| formula | space group | functional | result |
|---|---|---|---|
| Ra4FeO5 | Cmcm, orthorhombic | r²SCAN+U | energy of formation -2.4 eV/atom |
| MnBe4P | F-43m, cubic | r²SCAN | bulk modulus 153 GPa |
| Ruddlesden–Popper Cs2PbI4 | - | HSE06 | calculated band gap 2.3 eV |
| GdAg2 | I4/mmm | PBE | energy of formation -0.3 eV/atom |